Relaxed structures from a DFT study of the N-terminated rock-salt TaN(111) / Al-terminated θ-CuAl2(110) junction

They can include metastable forms and reference structures, such as a clean host or a free molecule. Learned potentials proposed many of the starting structures, and made any amorphous part.

The stack (30 Al, 18 Cu, 28 N and 28 Ta atoms), relaxed in r2SCAN under constraints:
104
Lattice="8.291 0 0 -4.2113 7.2174 0 0 0 34" pbc="T T F"
Ta 1.727 0.368 6.5
Ta 7.048 1.399 6.5
Ta 4.078 2.43 6.5
Ta 1.107 3.461 6.5
Ta -1.863 4.492 6.5
Ta 3.457 5.523 6.5
Ta 0.487 6.554 6.5
N 3.507 0.709 7.751
N 0.536 1.74 7.751
N 5.857 2.771 7.751
N 2.886 3.802 7.751
N -0.084 4.833 7.751
N -3.055 5.864 7.751
N 2.266 6.895 7.751
Ta 8.257 0.018 9.001
Ta 5.286 1.049 9.001
Ta 2.316 2.08 9.001
Ta -0.655 3.111 9.001
Ta 4.666 4.142 9.001
Ta 1.695 5.174 9.001
Ta -1.275 6.205 9.001
N 7.046 1.304 10.237
N 4.329 2.445 10.231
N 1.044 3.524 10.206
N -1.846 4.55 10.219
N 3.425 5.555 10.227
N 1.616 0.32 10.257
N 0.561 6.451 10.286
Ta 3.498 0.717 11.324
Ta 2.901 3.642 11.347
Ta 0.468 1.865 11.565
Ta 6.106 2.809 11.576
Ta -3.156 5.668 11.631
Ta -0.174 4.722 11.711
Ta 2.316 6.816 11.715
N 5.307 1.069 12.624
N -1.34 6.242 12.567
N 0.126 0.048 12.714
N 2.327 1.993 12.721
N 1.701 5.028 12.696
N 4.677 3.954 12.757
N -0.718 3.183 13.052
Ta 3.468 5.44 13.911
Ta 7.126 1.274 13.95
Ta 4.1 2.394 14.014
Ta 1.8 0.102 14.098
Ta 1.115 3.284 14.094
N 3.549 0.581 14.97
N 0.669 1.58 14.968
N 2.926 3.66 14.954
N 2.376 6.796 15.025
N 5.744 2.462 15.324
N -3.019 5.779 15.268
N 0.132 4.562 15.511
Ta 0.62 6.514 15.666
Ta -1.886 4.257 15.885
Al 5.152 1.915 17.167
Al -3.302 6.513 17.163
Al 0.82 4.202 17.366
Cu 0.908 1.768 17.982
Cu 2.961 3.036 18.018
Cu 7.177 0.561 18.074
Cu 0.867 6.706 18.143
Cu 5.049 4.192 18.16
Cu -1.208 5.486 18.17
Al 2.97 0.671 18.682
Al 2.949 5.406 18.747
Al -1.146 2.99 18.776
Al 0.256 0.607 20.214
Al 5.747 0.662 20.228
Al 1.576 3.047 20.177
Al 4.368 2.993 20.217
Al 0.216 5.402 20.224
Al -2.606 5.476 20.242
Al 2.995 0.651 21.517
Al -1.167 3.035 21.522
Al 2.952 5.447 21.536
Cu 7.14 0.637 22.334
Cu 0.915 1.844 22.345
Cu 2.976 3.047 22.336
Cu 5.039 4.241 22.344
Cu -1.193 5.445 22.333
Cu 0.863 6.648 22.336
Al 5.059 1.839 23.114
Al 0.891 4.245 23.114
Al -3.276 6.651 23.114
Al 2.321 1.795 24.463
Al -0.495 1.884 24.463
Al -1.847 4.201 24.463
Al 3.629 4.29 24.463
Al 2.277 6.607 24.463
Al -0.538 6.695 24.463
Al 5.059 1.839 25.812
Al 0.891 4.245 25.812
Al -3.276 6.651 25.812
Cu 7.142 0.637 26.604
Cu 0.913 1.839 26.604
Cu 2.975 3.042 26.604
Cu 5.037 4.245 26.604
Cu -1.193 5.448 26.604
Cu 0.869 6.651 26.604
Al 2.997 0.637 27.396
Al -1.171 3.042 27.396
Al 2.953 5.448 27.396

The stack (30 Al, 18 Cu, 28 N and 28 Ta atoms), relaxed in r2SCAN under constraints:
104
Lattice="8.291 0 0 -4.2113 7.2174 0 0 0 34" pbc="T T F"
Ta 1.727 0.368 6.5
Ta 7.048 1.399 6.5
Ta 4.078 2.43 6.5
Ta 1.107 3.461 6.5
Ta -1.863 4.492 6.5
Ta 3.457 5.523 6.5
Ta 0.487 6.554 6.5
N 3.507 0.709 7.751
N 0.536 1.74 7.751
N 5.857 2.771 7.751
N 2.886 3.802 7.751
N -0.084 4.833 7.751
N -3.055 5.864 7.751
N 2.266 6.895 7.751
Ta 8.257 0.018 9.001
Ta 5.286 1.049 9.001
Ta 2.316 2.08 9.001
Ta -0.655 3.111 9.001
Ta 4.666 4.142 9.001
Ta 1.695 5.174 9.001
Ta -1.275 6.205 9.001
N 4.046 2.305 10.195
N -1.679 4.497 10.232
N 3.355 5.664 10.233
N 0.455 6.423 10.236
N 1.658 0.421 10.317
N 7.215 1.434 10.278
N 1.067 3.449 10.25
Ta 2.976 3.814 11.339
Ta 5.831 2.829 11.442
Ta -3.104 5.669 11.455
Ta 2.04 7.143 11.542
Ta 3.505 0.607 11.579
Ta -0.006 4.857 11.788
Ta 0.562 1.631 11.913
N -0.621 3.099 12.497
N -1.303 6.158 12.499
N 1.782 5.22 12.572
N 3.977 7.117 12.606
N 2.37 2.099 12.655
N 4.642 4.148 12.726
N 5.222 1.167 12.757
Ta 4.077 2.481 13.836
Ta 3.208 5.771 14.093
N 2.911 3.962 14.899
N 1.995 6.926 15.059
N 0.437 1.748 15.197
N 5.722 2.871 15.22
N -3.362 6.104 15.169
N 3.44 1.152 15.473
Ta 6.877 1.431 15.801
Ta 1.316 3.359 15.795
Ta -2.247 4.702 15.94
N -0.186 4.673 15.882
Ta 0.198 6.702 16.066
Ta 1.642 0.35 16.314
Al 3.832 1.975 17.279
Al -0.34 4.325 17.926
Al 3.667 6.645 17.976
Cu 5.767 0.672 18.188
Cu -0.379 1.86 18.262
Cu 1.736 2.983 18.287
Cu 3.747 4.221 18.291
Cu -2.511 5.471 18.371
Cu -0.534 6.779 18.48
Al 5.781 3.022 19.037
Al 1.654 5.483 19.152
Al 1.68 0.694 19.289
Al 7.211 0.65 20.443
Al 4.44 0.72 20.518
Al 3.073 3.044 20.48
Al 0.292 3.078 20.475
Al -1.067 5.426 20.523
Al 4.412 5.508 20.496
Al 5.828 3.058 21.788
Al 1.663 5.467 21.802
Al 1.721 0.664 21.919
Cu 5.869 0.656 22.593
Cu -0.377 1.865 22.6
Cu 1.685 3.082 22.613
Cu 3.751 4.27 22.597
Cu -2.474 5.458 22.606
Cu -0.403 6.663 22.637
Al 3.777 1.86 23.387
Al -0.391 4.266 23.387
Al 3.733 6.671 23.387
Al 1.039 1.816 24.736
Al 6.514 1.904 24.736
Al 5.162 4.221 24.736
Al 2.347 4.31 24.736
Al 0.995 6.627 24.736
Al -1.82 6.716 24.736
Al 3.777 1.86 26.085
Al -0.391 4.266 26.085
Al 3.733 6.671 26.085
Cu 5.86 0.657 26.877
Cu -0.369 1.86 26.877
Cu 1.693 3.063 26.877
Cu 3.755 4.266 26.877
Cu -2.475 5.469 26.877
Cu -0.413 6.671 26.877
Al 1.715 0.657 27.668
Al 5.838 3.063 27.668
Al 1.671 5.469 27.668

The stack (30 Al, 18 Cu, 28 N and 28 Ta atoms), relaxed in r2SCAN under constraints:
104
Lattice="8.291 0 0 -4.2113 7.2174 0 0 0 34" pbc="T T F"
Ta 1.727 0.368 6.5
Ta 7.048 1.399 6.5
Ta 4.078 2.43 6.5
Ta 1.107 3.461 6.5
Ta -1.863 4.492 6.5
Ta 3.457 5.523 6.5
Ta 0.487 6.554 6.5
N 3.507 0.709 7.751
N 0.536 1.74 7.751
N 5.857 2.771 7.751
N 2.886 3.802 7.751
N -0.084 4.833 7.751
N -3.055 5.864 7.751
N 2.266 6.895 7.751
Ta 8.257 0.018 9.001
Ta 5.286 1.049 9.001
Ta 2.316 2.08 9.001
Ta -0.655 3.111 9.001
Ta 4.666 4.142 9.001
Ta 1.695 5.174 9.001
Ta -1.275 6.205 9.001
N 7.074 1.388 10.2
N 4.196 2.383 10.234
N 1.051 3.355 10.241
N -1.902 4.324 10.227
N 0.683 6.593 10.221
N 1.591 0.473 10.262
N 3.442 5.657 10.267
Ta 3.497 0.626 11.414
Ta 2.893 3.786 11.387
Ta -0.105 4.896 11.417
Ta -2.966 5.837 11.437
Ta 5.869 2.758 11.711
Ta 0.646 1.772 11.772
Ta 2.234 6.792 11.758
N 5.31 1.029 12.474
N 2.379 2.065 12.484
N -0.654 3.106 12.468
N 1.68 5.128 12.494
N 8.235 0.079 12.729
N 4.653 4.086 12.676
N -1.212 6.198 12.685
Ta -1.205 6.298 14.649
Ta 4.588 3.798 14.663
Ta 8.098 0.226 14.795
N 6.794 1.744 14.946
N 3.63 5.478 14.928
N -1.945 4.576 15.142
N 1.74 0.386 15.19
N 3.972 1.952 15.195
N 1.155 3.577 15.446
N 0.351 6.29 15.887
Ta -0.694 3.216 15.952
Ta 5.375 0.977 16.143
Ta 2.137 5.223 16.142
Ta 2.161 2.073 16.334
Al -0.121 1.18 17.795
Al 3.97 3.683 17.802
Al -0.198 6.094 17.803
Cu 6.113 2.497 18.27
Cu 1.938 0.042 18.507
Cu 3.978 1.294 18.45
Cu -0.103 3.687 18.504
Cu 3.937 6.051 18.483
Cu 1.898 4.89 18.688
Al 6.072 0.119 19.198
Al -2.244 4.858 19.167
Al 1.934 2.43 19.334
Al 0.534 0.091 20.61
Al 3.355 0.057 20.621
Al -0.83 2.433 20.578
Al 4.715 2.464 20.576
Al 3.343 4.782 20.671
Al 0.465 4.913 20.689
Al 6.106 0.061 21.913
Al -2.235 4.849 21.906
Al 1.941 2.446 22.011
Cu 1.966 0.035 22.75
Cu 6.078 2.455 22.732
Cu 3.977 6.07 22.73
Cu 4.028 1.247 22.757
Cu -0.155 3.644 22.753
Cu 1.911 4.868 22.757
Al -0.122 1.25 23.527
Al 4.001 3.656 23.527
Al -0.166 6.061 23.527
Al 5.431 1.206 24.876
Al 2.615 1.294 24.876
Al 1.263 3.611 24.876
Al -1.552 3.7 24.876
Al -2.904 6.017 24.876
Al 2.571 6.106 24.876
Al -0.122 1.25 26.225
Al 4.001 3.656 26.225
Al -0.166 6.061 26.225
Cu 1.962 0.047 27.017
Cu 4.023 1.25 27.017
Cu 6.085 2.453 27.017
Cu -0.144 3.656 27.017
Cu 1.917 4.859 27.017
Cu 3.979 6.061 27.017
Al 6.107 0.047 27.809
Al 1.939 2.453 27.809
Al -2.228 4.859 27.809

The stack (30 Al, 18 Cu, 28 N and 28 Ta atoms), relaxed in r2SCAN under constraints:
104
Lattice="8.291 0 0 -4.2113 7.2174 0 0 0 34" pbc="T T F"
Ta 1.727 0.368 6.5
Ta 7.048 1.399 6.5
Ta 4.078 2.43 6.5
Ta 1.107 3.461 6.5
Ta -1.863 4.492 6.5
Ta 3.457 5.523 6.5
Ta 0.487 6.554 6.5
N 3.507 0.709 7.751
N 0.536 1.74 7.751
N 5.857 2.771 7.751
N 2.886 3.802 7.751
N -0.084 4.833 7.751
N -3.055 5.864 7.751
N 2.266 6.895 7.751
Ta 8.257 0.018 9.001
Ta 5.286 1.049 9.001
Ta 2.316 2.08 9.001
Ta -0.655 3.111 9.001
Ta 4.666 4.142 9.001
Ta 1.695 5.174 9.001
Ta -1.275 6.205 9.001
N 1.763 0.378 10.249
N 7.116 1.346 10.247
N 4.041 2.246 10.218
N -1.822 4.566 10.173
N 3.575 5.622 10.243
N 0.447 6.555 10.188
N 1.036 3.422 10.266
Ta 5.81 2.822 11.327
Ta 2.951 3.801 11.309
Ta 2.171 6.833 11.534
Ta -0.183 4.944 11.606
Ta -2.871 5.871 11.622
Ta 3.491 0.521 11.737
Ta 0.561 1.659 11.681
N 5.257 1.166 12.682
N 2.45 2.076 12.705
N -0.771 3.17 12.682
N 4.682 4.084 12.713
N 1.715 5.068 12.658
N 4.069 7.104 12.696
N -1.179 6.324 13.056
Ta 7.063 1.281 13.789
Ta 1.175 3.354 13.82
Ta -1.854 4.66 13.957
Ta 3.433 5.528 13.975
Ta 4.176 2.401 14.245
N 2.949 3.757 14.909
N 2.211 6.818 14.943
N 5.96 2.739 15.042
N 0.401 1.805 15.107
N -0.113 4.498 15.196
N -3.293 5.915 15.307
N 3.617 0.823 15.466
Ta 0.489 6.337 15.613
Ta 1.593 0.497 15.886
Al -0.784 2.987 16.244
Al 4.094 5.756 17.103
Al 4.033 1.19 17.408
Cu 1.923 7.07 17.889
Cu -0.074 1.022 17.972
Cu 1.97 2.264 18.09
Cu 4.039 3.525 18.104
Cu -2.127 4.659 18.06
Cu -0.151 5.963 18.103
Al 6.218 2.301 18.639
Al 1.917 4.683 18.652
Al -2.253 7.071 18.776
Al 0.566 2.302 20.124
Al 3.284 7.092 20.104
Al 3.369 2.27 20.19
Al -0.74 4.671 20.154
Al 4.693 4.772 20.164
Al 0.535 7.169 20.169
Al 6.109 2.301 21.42
Al 1.963 4.725 21.452
Al -2.221 7.122 21.522
Cu -0.1 1.106 22.259
Cu 1.956 2.319 22.275
Cu 4.034 3.508 22.285
Cu -2.191 4.701 22.26
Cu -0.128 5.915 22.277
Cu 1.932 7.119 22.273
Al 4.052 1.104 23.046
Al -0.115 3.51 23.046
Al 4.008 5.916 23.046
Al 1.314 1.06 24.395
Al 6.79 1.149 24.395
Al 5.438 3.466 24.395
Al 2.623 3.554 24.395
Al 1.271 5.872 24.395
Al -1.545 5.96 24.395
Al 4.052 1.104 25.744
Al -0.115 3.51 25.744
Al 4.008 5.916 25.744
Cu -0.093 1.104 26.536
Cu 1.969 2.307 26.536
Cu 4.03 3.51 26.536
Cu -2.199 4.713 26.536
Cu -0.137 5.916 26.536
Cu 1.925 7.119 26.536
Al 6.114 2.307 27.328
Al 1.947 4.713 27.328
Al -2.221 7.119 27.328

The stack (30 Al, 18 Cu, 28 N and 28 Ta atoms), relaxed in r2SCAN under constraints:
104
Lattice="8.291 0 0 -4.2113 7.2174 0 0 0 34" pbc="T T F"
Ta 1.727 0.368 6.5
Ta 7.048 1.399 6.5
Ta 4.078 2.43 6.5
Ta 1.107 3.461 6.5
Ta -1.863 4.492 6.5
Ta 3.457 5.523 6.5
Ta 0.487 6.554 6.5
N 3.507 0.709 7.751
N 0.536 1.74 7.751
N 5.857 2.771 7.751
N 2.886 3.802 7.751
N -0.084 4.833 7.751
N -3.055 5.864 7.751
N 2.266 6.895 7.751
Ta 8.257 0.018 9.001
Ta 5.286 1.049 9.001
Ta 2.316 2.08 9.001
Ta -0.655 3.111 9.001
Ta 4.666 4.142 9.001
Ta 1.695 5.174 9.001
Ta -1.275 6.205 9.001
N 1.611 0.486 10.216
N 6.987 1.29 10.259
N 4.102 2.52 10.32
N 1.381 3.539 10.338
N -1.94 4.247 10.287
N 3.465 5.541 10.34
N 0.752 6.57 10.31
Ta 3.482 0.605 11.276
Ta -0.105 4.868 11.314
Ta -2.833 5.895 11.34
Ta 0.453 1.924 11.383
Ta 6.054 2.615 11.757
Ta 2.998 3.875 11.833
Ta 2.354 7.027 11.831
N 0.222 0.007 12.671
N 4.957 0.994 12.653
N 2.354 2.073 12.672
N 4.886 4.213 12.749
N -1.167 6.201 12.719
N -0.476 3.315 12.804
N 1.633 5.228 12.758
Ta 1.865 0.428 14.074
Ta 7.364 1.418 14.077
Ta 4.189 2.458 14.143
Ta 1.223 3.493 14.19
Ta -1.718 4.548 14.203
Ta 3.635 5.54 14.17
Ta 0.64 6.619 14.173
N 5.562 1.163 15.193
N 0.168 0.081 15.257
N 2.454 2.122 15.254
N -0.696 3.128 15.328
N 4.786 4.111 15.311
N 1.889 5.221 15.3
N -1.199 6.319 15.272
Al 6.443 2.181 16.617
Al -1.685 6.844 16.988
Al 2.25 4.732 17.052
Cu 0.29 0.747 17.244
Cu 2.374 2.173 17.255
Cu 4.454 3.576 17.319
Cu -1.722 4.521 17.856
Cu 2.251 7.083 17.864
Cu 0.271 5.783 18.013
Al 4.415 1.118 18.313
Al 0.312 3.219 18.271
Al 4.42 5.798 18.438
Al 1.66 1.038 19.539
Al 3.083 3.324 19.576
Al 7.246 1.063 19.773
Al 5.796 3.286 19.76
Al 1.819 5.645 19.884
Al -1.278 5.941 19.886
Al 0.305 3.356 21.049
Al 4.455 0.976 21.075
Al 4.418 5.773 21.149
Cu 2.378 2.167 21.837
Cu 0.342 0.971 21.857
Cu 4.418 3.361 21.862
Cu -1.792 4.545 21.876
Cu 0.274 5.774 21.859
Cu 2.342 7.003 21.889
Al 6.524 2.166 22.647
Al 2.357 4.571 22.647
Al -1.81 6.977 22.647
Al 3.787 2.121 23.996
Al 0.971 2.21 23.996
Al -0.381 4.527 23.996
Al 5.095 4.616 23.996
Al 3.743 6.933 23.996
Al 0.927 7.021 23.996
Al 6.524 2.166 25.345
Al 2.357 4.571 25.345
Al -1.81 6.977 25.345
Cu 0.317 0.963 26.137
Cu 2.379 2.166 26.137
Cu 4.441 3.368 26.137
Cu -1.789 4.571 26.137
Cu 0.273 5.774 26.137
Cu 2.335 6.977 26.137
Al 4.463 0.963 26.929
Al 0.295 3.368 26.929
Al 4.419 5.774 26.929

The stack (30 Al, 18 Cu, 28 N and 28 Ta atoms), relaxed in r2SCAN under constraints:
104
Lattice="8.291 0 0 -4.2113 7.2174 0 0 0 34" pbc="T T F"
Ta 1.727 0.368 6.5
Ta 7.048 1.399 6.5
Ta 4.078 2.43 6.5
Ta 1.107 3.461 6.5
Ta -1.863 4.492 6.5
Ta 3.457 5.523 6.5
Ta 0.487 6.554 6.5
N 3.507 0.709 7.751
N 0.536 1.74 7.751
N 5.857 2.771 7.751
N 2.886 3.802 7.751
N -0.084 4.833 7.751
N -3.055 5.864 7.751
N 2.266 6.895 7.751
Ta 8.257 0.018 9.001
Ta 5.286 1.049 9.001
Ta 2.316 2.08 9.001
Ta -0.655 3.111 9.001
Ta 4.666 4.142 9.001
Ta 1.695 5.174 9.001
Ta -1.275 6.205 9.001
N 1.644 0.175 10.228
N 7.013 1.303 10.241
N 4.134 2.508 10.222
N 1.161 3.568 10.235
N -1.799 4.468 10.191
N 3.408 5.559 10.215
N 0.652 6.556 10.237
Ta 3.495 0.693 11.309
Ta 0.587 1.763 11.336
Ta -3.107 5.591 11.536
Ta 6.085 2.814 11.611
Ta 2.926 3.883 11.615
Ta -0.175 5.039 11.585
Ta 2.265 6.885 11.777
N 5.247 1.119 12.547
N -4.171 7.172 12.638
N 2.356 2.023 12.697
N -0.551 3.163 12.657
N -1.361 6.245 12.65
N 1.542 5.254 12.827
N 4.842 4.011 12.885
Ta 1.751 0.221 13.916
Ta 1.107 3.45 13.896
Ta 3.43 5.362 13.91
Ta 4.097 2.414 13.996
N 0.618 1.686 14.908
N 3.504 0.633 14.956
N 2.882 3.644 14.972
N 2.355 6.824 15.033
N -3.122 5.956 15.244
N -0.053 4.568 15.403
N 5.669 2.526 15.47
Ta 0.503 6.501 15.57
Ta 7.241 1.268 15.704
Ta -2.065 4.434 15.884
Al -3.441 6.576 17.207
Al 4.866 1.967 17.286
Al 0.627 4.23 17.293
Cu 0.726 1.831 17.992
Cu 2.761 3.093 18.051
Cu 0.701 6.727 18.082
Cu 7.001 0.638 18.167
Cu 4.846 4.279 18.18
Cu -1.374 5.532 18.153
Al 2.793 0.706 18.76
Al -1.339 3.074 18.812
Al 2.751 5.452 18.818
Al 5.563 0.699 20.239
Al 4.198 3.043 20.234
Al 1.38 3.09 20.2
Al 0.033 5.457 20.224
Al 0.072 0.637 20.258
Al -2.78 5.539 20.259
Al 2.806 0.686 21.535
Al -1.351 3.079 21.543
Al 2.767 5.488 21.576
Cu 0.676 6.692 22.345
Cu 6.952 0.679 22.361
Cu 0.726 1.885 22.356
Cu 2.793 3.087 22.35
Cu 4.857 4.282 22.366
Cu -1.374 5.483 22.352
Al 4.875 1.879 23.131
Al 0.707 4.285 23.131
Al -3.46 6.691 23.131
Al 2.137 1.835 24.48
Al -0.679 1.924 24.48
Al -2.031 4.241 24.48
Al 3.445 4.33 24.48
Al 2.093 6.647 24.48
Al -0.722 6.735 24.48
Al 4.875 1.879 25.829
Al 0.707 4.285 25.829
Al -3.46 6.691 25.829
Cu 6.958 0.677 26.621
Cu 0.729 1.879 26.621
Cu 2.791 3.082 26.621
Cu 4.853 4.285 26.621
Cu -1.377 5.488 26.621
Cu 0.685 6.691 26.621
Al 2.813 0.677 27.413
Al -1.355 3.082 27.413
Al 2.769 5.488 27.413

One of the parted halves (28 N and 28 Ta atoms), relaxed in r2SCAN with the first 21 atoms held:
56
Lattice="8.291 0 0 -4.2113 7.2174 0 0 0 34" pbc="T T F"
Ta 1.727 0.368 6.5
Ta 7.048 1.399 6.5
Ta 4.078 2.43 6.5
Ta 1.107 3.461 6.5
Ta -1.863 4.492 6.5
Ta 3.457 5.523 6.5
Ta 0.487 6.554 6.5
N 3.507 0.709 7.751
N 0.536 1.74 7.751
N 5.857 2.771 7.751
N 2.886 3.802 7.751
N -0.084 4.833 7.751
N -3.055 5.864 7.751
N 2.266 6.895 7.751
Ta 8.257 0.018 9.001
Ta 5.286 1.049 9.001
Ta 2.316 2.08 9.001
Ta -0.655 3.111 9.001
Ta 4.666 4.142 9.001
Ta 1.695 5.173 9.001
Ta -1.275 6.205 9.001
N 1.796 0.334 10.19
N -1.784 4.579 10.184
N 3.598 5.549 10.24
N 0.419 6.556 10.189
N 7.099 1.373 10.252
N 4.066 2.209 10.26
N 0.988 3.545 10.265
Ta 5.844 2.858 11.349
Ta 2.918 3.76 11.343
Ta 2.199 6.766 11.41
Ta 0.663 1.714 11.487
Ta -2.932 5.904 11.587
Ta 3.521 0.525 11.685
Ta -0.152 5.012 11.662
N 5.367 1.148 12.604
N -0.637 3.107 12.685
N 4.59 4.154 12.707
N 1.764 5.024 12.67
N 3.954 7.181 12.709
N 2.451 2.111 12.762
N -0.6 6.336 13.311
Ta 1.768 0.239 13.915
Ta -1.846 4.595 13.913
Ta 6.964 1.393 14.113
Ta 1.029 3.411 14.141
Ta 3.45 5.528 14.151
Ta 3.986 2.417 14.265
N 0.474 1.694 14.851
N 5.819 2.735 14.901
N 2.842 3.837 15.009
N -3.116 5.813 14.984
N 2.215 6.886 15.01
Ta 0.298 6.495 15.09
N -0.125 4.611 15.233
N 3.376 0.856 15.278

One of the parted halves (28 N and 28 Ta atoms), relaxed in r2SCAN with the first 21 atoms held:
56
Lattice="8.291 0 0 -4.2113 7.2174 0 0 0 34" pbc="T T F"
Ta 1.727 0.368 6.5
Ta 7.048 1.399 6.5
Ta 4.078 2.43 6.5
Ta 1.107 3.461 6.5
Ta -1.863 4.492 6.5
Ta 3.457 5.523 6.5
Ta 0.487 6.554 6.5
N 3.507 0.709 7.751
N 0.536 1.74 7.751
N 5.857 2.771 7.751
N 2.886 3.802 7.751
N -0.084 4.833 7.751
N -3.055 5.864 7.751
N 2.266 6.895 7.751
Ta 8.257 0.018 9.001
Ta 5.286 1.049 9.001
Ta 2.316 2.08 9.001
Ta -0.655 3.111 9.001
Ta 4.666 4.142 9.001
Ta 1.695 5.173 9.001
Ta -1.275 6.205 9.001
N 1.595 0.461 10.243
N 7.071 1.382 10.168
N -1.84 4.303 10.243
N 0.658 6.623 10.233
N 4.2 2.365 10.254
N 1.034 3.349 10.265
N 3.441 5.654 10.262
Ta 2.915 3.798 11.293
Ta 3.412 0.6 11.375
Ta -0.057 4.945 11.375
Ta -2.918 5.787 11.352
Ta 5.96 2.623 11.635
Ta 0.385 1.709 11.66
Ta 2.321 7.035 11.653
N 2.307 2.063 12.692
N 4.683 4.115 12.687
N 1.725 5.161 12.695
N 5.059 1.014 12.79
N -0.595 3.321 12.781
N -1.258 6.186 12.753
N -4.11 7.057 12.756
Ta 7.048 1.393 13.879
Ta 1.601 0.411 14.167
Ta 4.086 2.434 14.177
Ta 1.039 3.483 14.196
Ta -1.868 4.461 14.199
Ta 3.414 5.616 14.157
Ta 0.461 6.664 14.209
N 2.875 3.816 14.935
N 3.439 0.733 15.029
N 0.585 1.794 15.048
N 5.797 2.816 15.01
N -0.087 4.882 15.024
N -3.046 5.84 15.001
N 2.218 6.841 15.042

One of the parted halves (30 Al and 18 Cu atoms), relaxed in r2SCAN with the first 21 atoms held:
48
Lattice="8.291 0 0 -4.2113 7.2174 0 0 0 34" pbc="T T F"
Al 4.062 1.186 22.971
Al -0.105 3.592 22.971
Al 4.018 5.998 22.971
Al 1.324 1.142 24.32
Al 6.8 1.231 24.32
Al 5.448 3.548 24.32
Al 2.633 3.636 24.32
Al -1.535 6.042 24.32
Al 1.281 5.954 24.32
Al 4.062 1.186 25.669
Al -0.105 3.592 25.669
Al 4.018 5.998 25.669
Cu -0.083 1.186 26.461
Cu 1.979 2.389 26.461
Cu 4.04 3.592 26.461
Cu -2.189 4.795 26.461
Cu -0.127 5.998 26.461
Cu 1.935 7.201 26.461
Al 6.124 2.389 27.253
Al 1.957 4.795 27.253
Al -2.211 7.201 27.253
Al 4.063 1.186 17.44
Al -0.105 3.591 17.443
Al 4.019 5.998 17.443
Cu -0.083 1.186 17.953
Cu 1.979 2.389 17.953
Cu 4.041 3.592 17.952
Cu -2.188 4.795 17.953
Cu -0.127 5.998 17.952
Cu 1.935 7.201 17.952
Al 6.124 2.389 18.674
Al 1.957 4.795 18.675
Al -2.21 7.201 18.674
Al 4.75 0.008 20.083
Al 0.582 2.414 20.083
Al 3.375 2.365 20.083
Al -0.793 4.771 20.083
Al 4.706 4.82 20.083
Al 3.331 7.176 20.083
Al 6.124 2.389 21.41
Al 1.957 4.795 21.411
Al -2.21 7.201 21.41
Cu -0.083 1.186 22.201
Cu 1.979 2.389 22.201
Cu 4.04 3.592 22.201
Cu -2.189 4.795 22.201
Cu -0.127 5.998 22.201
Cu 1.935 7.201 22.201

The stack (30 Al, 18 Cu, 28 N and 28 Ta atoms), relaxed in r2SCAN under constraints:
104
Lattice="8.291 0 0 -4.2113 7.2174 0 0 0 34" pbc="T T F"
Ta 1.727 0.368 6.5
Ta 7.048 1.399 6.5
Ta 4.078 2.43 6.5
Ta 1.107 3.461 6.5
Ta -1.863 4.492 6.5
Ta 3.457 5.523 6.5
Ta 0.487 6.554 6.5
N 3.507 0.709 7.751
N 0.536 1.74 7.751
N 5.857 2.771 7.751
N 2.886 3.802 7.751
N -0.084 4.833 7.751
N -3.055 5.864 7.751
N 2.266 6.895 7.751
Ta 8.257 0.018 9.001
Ta 5.286 1.049 9.001
Ta 2.316 2.08 9.001
Ta -0.655 3.111 9.001
Ta 4.666 4.142 9.001
Ta 1.695 5.173 9.001
Ta -1.275 6.205 9.001
N 1.745 0.359 10.252
N 7.065 1.39 10.252
N 4.095 2.421 10.252
N 1.124 3.452 10.252
N -1.846 4.483 10.252
N 3.474 5.514 10.252
N 0.504 6.545 10.252
Ta 3.524 0.699 11.502
Ta 0.554 1.731 11.502
Ta 5.874 2.762 11.502
Ta 2.904 3.793 11.502
Ta -0.067 4.824 11.502
Ta -3.037 5.855 11.502
Ta 2.283 6.886 11.502
N 8.274 0.009 12.753
N 5.303 1.04 12.753
N 2.333 2.071 12.753
N -0.638 3.102 12.753
N 4.683 4.133 12.753
N 1.712 5.164 12.753
N -1.258 6.195 12.753
Ta 1.118 3.495 13.882
Ta 1.769 0.332 14.016
Ta -1.787 4.456 13.964
Ta 3.474 5.475 14.049
Ta 7.219 1.408 14.091
Ta 4.146 2.431 14.073
Ta 0.461 6.514 14.059
N 5.904 2.736 15.036
N 3.56 0.723 15.05
N 0.678 1.786 15.101
N 2.851 3.712 15.081
N -0.059 4.805 15.066
N -2.994 5.801 15.076
N 2.265 6.925 15.078
Al 1.814 2.743 16.537
Al 6.075 0.174 16.884
Al -2.537 5.36 16.871
Cu 5.931 2.765 17.116
Cu -0.287 4.156 17.181
Cu 3.872 1.405 17.293
Cu 1.747 0.445 17.778
Cu 1.834 5.077 17.782
Cu 3.821 6.391 17.929
Al -0.314 1.72 18.155
Al 3.901 3.836 18.198
Al -0.322 6.364 18.301
Al 5.232 1.626 19.52
Al -1.642 3.903 19.476
Al 2.516 1.649 19.714
Al 1.061 3.88 19.705
Al -2.926 6.234 19.807
Al 2.28 6.499 19.806
Al -0.289 1.579 20.966
Al 3.86 3.954 20.991
Al -0.324 6.376 21.056
Cu 1.809 0.384 21.82
Cu 3.891 1.57 21.809
Cu 5.934 2.766 21.783
Cu -0.323 3.965 21.798
Cu 1.756 5.15 21.825
Cu 3.823 6.375 21.794
Al 5.952 0.361 22.586
Al 1.784 2.767 22.586
Al -2.383 5.173 22.586
Al 3.214 0.317 23.935
Al 0.399 0.406 23.935
Al -0.954 2.723 23.935
Al 4.522 2.811 23.935
Al 3.17 5.129 23.935
Al 0.355 5.217 23.935
Al 5.952 0.361 25.284
Al 1.784 2.767 25.284
Al -2.383 5.173 25.284
Cu 1.806 0.361 26.076
Cu 3.868 1.564 26.076
Cu 5.93 2.767 26.076
Cu -0.299 3.97 26.076
Cu 1.762 5.173 26.076
Cu 3.824 6.376 26.076
Al -0.278 1.564 26.867
Al 3.846 3.97 26.867
Al -0.321 6.376 26.867
